When the (010) surface of SnS2 (Ibam) is calculated with r²SCAN+rVV10, the surface energy per unit area is 0.13 J/m2.
We ran r²SCAN on Nb$_{6}$HfMgO$_{11}$ (100) (No. 11) and found that its surface energy per unit area is 1.27 J/m2.
When the (110) surface of FeCoBe2 (I4/mmm) is calculated with r²SCAN, the surface energy per unit area is 2.55 J/m2.
When Zr$_{9}$Mg$_{3}$O$_{2}$ (11$\bar{2}$2) (No. 150) is calculated with r²SCAN, the surface energy per unit area is 1.49 J/m2.
When LuSBr (001) (No. 59) is calculated with r²SCAN, the surface energy per unit area is 0.02 J/m2.
When Pt$_{2}$IrZr (111) (No. 123) is calculated with r²SCAN, the surface energy per unit area is 2.23 J/m2.
We ran r²SCAN on Os$_{3}$FeNb$_{4}$Sb$_{4}$ (110) (No. 215) (nonmagnetic calculation) (remark: may be polar) and found that its surface energy per unit area is 2.07 J/m2.
When the (10-15) surface of K2Br (P63/mmc) is calculated with r²SCAN, the surface energy per unit area is 0.17 J/m2.
We ran r²SCAN on Fe$_{3}$Ta$_{2}$Ge$_{2}$ (01$\bar{1}$8) (No. 160) (nonmagnetic calculation) (remark: may be polar) and found that its surface energy per unit area is 2.61 J/m2.
When Ag$_{2}$SiTe$_{3}$ (110) (No. 9) is calculated with r²SCAN, the surface energy per unit area is 0.23 J/m2.
When AlCaNaTeO$_{6}$ (02$\bar{2}$1) (No. 146) is calculated with r²SCAN (remark: may be polar), the surface energy per unit area is 1.48 J/m2.
We ran r²SCAN on the (100) surface plane of LiNiTb₄ (P4/mcc, no. 124) and found that its surface energy per unit area is 0.68 J/m2.
When FeTcTi$_{2}$ (10$\bar{1}$4) (No. 166) is calculated with r²SCAN, the surface energy per unit area is 2.68 J/m2.
We ran r²SCAN+rVV10 on AlPt$_{2}$Na (010) (No. 63) and found that its surface energy per unit area is 0.89 J/m2.
When SnCaO$_{3}$ (001) (No. 62) is calculated with r²SCAN, the surface energy per unit area is 1.44 J/m2.
We ran r²SCAN on the (001) surface of Pd16B3 (C2/c) and found that its surface energy per unit area is 1.63 J/m2.
When WTl$_{2}$O$_{4}$ (20$\bar{1}$) (No. 5) is calculated with r²SCAN+rVV10 (remark: perhaps lowered by a distortion), the surface energy per unit area is 0.34 J/m2.
We ran r²SCAN+rVV10 on BeHg$_{3}$Se$_{4}$ (101) (No. 121) and found that its surface energy per unit area is 0.43 J/m2.
When ordered In$_{0.5}$Al$_{0.5}$Sb (110) (No. 122) is calculated with r²SCAN+rVV10, the surface energy per unit area is 0.65 J/m2.
When Sr$_{5}$Ge$_{2}$ (111) (No. 15) is calculated with r²SCAN, the surface energy per unit area is 0.52 J/m2.
When GaHg$_{8}$Ge$_{2}$AsTe$_{16}$ (102) (No. 81) is calculated with r²SCAN+rVV10 (remark: perhaps lowered by a distortion), the surface energy per unit area is 0.35 J/m2.
We ran r²SCAN on Sn$_{3}$In$_{8}$Zn$_{4}$MoP$_{15}$O (011) (No. 6) and found that its surface energy per unit area is 0.85 J/m2.
When the (110) surface of RuTeSe (P213) is calculated with r²SCAN, the surface energy per unit area is 1.19 J/m2.
When Cd$_{2}$CaSi$_{2}$I$_{6}$F$_{8}$ (10$\bar{1}$1) (No. 147) is calculated with r²SCAN, the surface energy per unit area is 0.06 J/m2.
When the (100) surface of double perovskite Ba2MgWO6 (Fm-3m) is calculated with r²SCAN, the surface energy per unit area is 1.30 J/m2.
We ran r²SCAN on MnB$_{2}$ (210) (No. 62) and found that its surface energy per unit area is 2.29 J/m2.
We ran r²SCAN+U on Al$_{2}$Ni$_{5}$O$_{8}$ (112) (No. 71) (remark: may be polar) and found that its surface energy per unit area is 1.90 J/m2.
We ran r²SCAN on Ga$_{2}$CdO$_{4}$ spinel (100) and found that its surface energy per unit area is 1.24 J/m2.
We ran r²SCAN+D4 on Cu$_{2}$BiSbS$_{4}$ (01$\bar{1}$1) (No. 156) and found that its surface energy per unit area is 0.41 J/m2.
We ran r²SCAN+D4 on NdTe$_{3}$ (10$\bar{3}$) (No. 11) and found that its surface energy per unit area is 0.25 J/m2.
We ran r²SCAN on the (121) surface of orthorhombic YF3 (Pnma) and found that its surface energy per unit area is 0.85 J/m2.
We ran r²SCAN on CoFe$_{3}$Sc$_{2}$ (210) (No. 212) and found that its surface energy per unit area is 2.28 J/m2.